Calculated properties

Calculations on PuSr2KBr8 in P2/m with r2SCAN+rVV10 yield a magnetisation μ_0M of 0.13 T.
Calculations on Ir2Sc2O7 in Fd-3m with r2SCAN yield a magnetisation μ_0M of 0.19 T and a DOS spin polarization at E_F of -98 %.